- W-site Cl at the commensurate WSi2(110)/TaN(0001) heterointerface, with tetragonal WSi2 and Ta-terminated TaN of WC type, Γ = 1/0.71 atoms/nm², 4:9 interface supercell, twisted by 0.2°, TaN lattice strained 3.1% and 2.3%: GGA-PBEsol (remark: not checked against measurements; an idealized interface, with no sites tried inside the TaN) solute binding energy at the most stable site relative to a substitutional site in bulk WSi2, negative if bound -3.04 eV
- wurtzite zinc(II) oxide, nickel at an interstitial site (Ni(i)): r2SCAN with HSE06 band edges (remark: a lower state may be missing; a further charge may be stable) most positive stable charge state 2 e, minimum stable charge state 0.00 e
- diamond cubic elemental silicon, boron-sodium pair (B(Si)–Na(i)), q = 0: r2SCAN meta-GGA (remark: such values missed their lab check; one k-point can split like atoms by about 0.3 eV; the frozen core may make Si's shifts 10 to 20% too large) Si 2p ΔBE (initial state, defective minus perfect crystal, 3-atom average at 2.1 Å from the defect center) 0.09 eV, Si 2p ΔBE (initial state, defective minus perfect crystal, 3-atom average at 3.1 Å from the defect center) 0.24 eV, initial-state Si 2p core-level binding energy shift relative to the pristine crystal for an atom 3.2 Å from the defect center -0.06 eV, Si 2p ΔBE (initial state, defective minus perfect crystal, 3-atom average at 3.6 Å from the defect center) 0.14 eV, initial-state Si 2p core-level binding energy shift relative to the pristine crystal for an atom 4.0 Å from the defect center -0.06 eV, Si 2p ΔBE (initial state, defective minus perfect crystal, 3-atom average at 4.8 Å from the defect center) -0.09 eV
- CoCl2(10-14), ligand transfer Cl* + HCOOH → HCOO* + HCl, which hands HCOO to a top Co atom (originally bonded to 5 Cl), 1.49 nm² cell: r2SCAN+rVV10 Bader charge of the reacting Co atom at the transition state 1.26 e, Bader charge of the reacting Cl atom at the transition state -0.40 e, Bader charge of the reacting H atom at the transition state 0.40 e, Bader charge of the reacting O atom at the transition state -1.25 e